Calculations on interstitial oxygen just below the Ni/Si-terminated (010) surface of NiSi (b < a < c setting, least strongly bound O of an adlayer of 10.4 nm⁻² (6/cell), others kept on the surface, lowest-energy site at 2.15 to 4.3 Å depth) with r2SCAN+rVV10 on rescaled rev-vdW-DF2 geometries (remark: the same calculation in rev-vdW-DF2 missed its lab check on pure metals) yield an E − E(O on surface) of 3.27 eV.

Calculations on WCl₆(g) + 3 CH₃CH(CH₃)OH(g) → W(s) + 3 CH₃C(CH₃)O(g) + 6 HCl(g) with optB88-vdW//rev-vdW-DF2 (remark: this method missed its lab check, putting depositions too far uphill) yield an electronic energy of reaction of 3.76 eV, a reaction free energy ΔG(T = 200 °C, pi = 1 bar for each gas) of -0.65 eV, a reaction free energy ΔG(T = 300 °C, pi = 1 bar for each gas) of -1.41 eV and a reaction free energy ΔG(T = 400 °C, pi = 1 bar for each gas) of -2.17 eV.

With ωB97X-D3(BJ), we obtain for gaseous SnH3(hmds)⁻ (doublet, anion of: (bis(trimethylsilyl)amido)trihydridotin) a Hirshfeld charge on Sn of 0.12 e, a least positive Hirshfeld partial charge on a single terminal hydrogen at the tin center of -0.19 e, a highest Hirshfeld atomic charge of a terminal hydrogen bound to the central tin of -0.13 e, a Hirshfeld partial charge on the hexamethyldisilazido ligand of -0.66 e, a spin population (Hirshfeld) of the tin atom of 0.55 and a lowest net Hirshfeld spin on a single-atom hydrogen ligand of the tin center of 0.01.

Calculations on an O atom (bonded to 2 In and 2 Zn; 3.35 Å from the defect) at an O vacancy with one H 2.6 Å away (charge -1; as H on metal; the missing O was bonded to 2 In and 1 Zn; the metals nearest to the vacant site are Zn at 1.7 Å, In at 1.7 Å, In at 1.9 Å, In at 3.2 Å and Zn at 3.7 Å) in amorphous In-Zn mixed oxide with a molar In-to-Zn ratio of 1:2 with LAK on r2SCAN geometries (remark: such values missed their lab check; a learned potential made the glass; metals trap two of the electrons, and in HSE06 such forms are almost never as stable as charge +1) yield a ¹⁷O quadrupole coupling constant (C_Q) of 1.61 MHz.

Calculations on S substituting for Si at an intrinsic stacking fault (ISF) on (111) in SiC (silicon carbide) (F4̄3m, no. 216) (charge state 0) with r2SCAN (VASP) yield a Bader charge of S at the site nearest the fault plane of 0.3 e, a distance from S on the site closest to the fault plane to its nearest C neighbor of 1.808 Å, a S off-site displacement (site nearest the fault plane) of 0.24 Å, a Bader charge on S in the bulk-like region far from the fault of 0.1 e, a shortest S–C bond length far from the fault of 1.799 Å and a S off-site displacement (far from the fault plane) of 0.51 Å.

With r2SCAN with a full core hole, we obtain for an O atom (neighbours Ga at 1.79 Å (which has 4 O), Ga at 1.87 Å (4 O), Ga at 2.08 Å (5 O)) in amorphous In-Ga mixed oxide with a molar In-to-Ga ratio of 1:2 (defect-free, melt-quenched sample 4, broadened by 1 eV, energy scale aligned to the experimental peak of ZnO) (remark: not checked against measurements; a learned potential made the glass) an O K-edge XANES peak height (absolute cross section, peak 1 of 4) of 0.96 Mb, an O K-edge XANES peak height (absolute cross section, 2nd of 4 peaks) of 0.94 Mb, an O K-edge XAS peak height (absolute cross section, 3rd of 4 peaks) of 0.46 Mb and a photoabsorption cross-section σ at O K-edge peak 4 of 4 of 0.40 Mb.

Calculations on the etch step (*Ge)(*GeH)2Ge• + COF2(g) → (*Ge)(*GeH)2GeF + COF(g) (the dangling bond taking F from COF2) on Ge(110), with one H on each top Ge atom (1.36 nm² cell) with HSE06-D3(BJ)//r2SCAN+rVV10 (remark: not checked against measurements) yield an energy of adsorption before reaction (negative = favourable) of -0.17 eV, a net energy change from isolated reactants to isolated products of 0.54 eV, a reaction energy before product desorption (relative to isolated reactants) of 0.36 eV and a desorption energy of the gas-phase product of 0.18 eV.

Calculations on the reaction HCl(g) → Cl(surface) + 1/2 H2(g) on initially clean diamond(100)-(2×1) with symmetric dimers after adsorption of 19.8 Cl atoms per nm² (1.01 nm² surface cell) with RPBE//r2SCAN+rVV10 (remark: r2SCAN+rVV10 missed its lab check on metals; a rebuilt layer, which a real surface needn't reach; r2SCAN+rVV10's magnetism here may be an artefact) yield an integral reaction energy at this coverage, averaged from zero coverage of 0.67 eV.